{"formula": "[ZrF₄(H₂O)₄] species in an aqueous medium", "case": "dodecahedral geometry, singlet state", "xc": "ωB97M-V/SMD//B3LYP-D4 with no outer waters", "smallest Zr–F Wiberg bond index (WBI)": 0.62, "maximum Zr–F bond order (Wiberg)": 0.63, "lowest Zr–H2O bond order (Wiberg)": 0.25, "largest Zr–water Wiberg bond order": 0.27}